When BaAl₂Si₂ (I4/mmm) is calculated with r2SCAN, the phonon-limited resistivity at 300 K is 35 μΩ cm.
We ran r2SCAN on NbCuSi₂ (P4/nmm) and found that its phonon-limited resistivity at 300 K is 27 μΩ cm.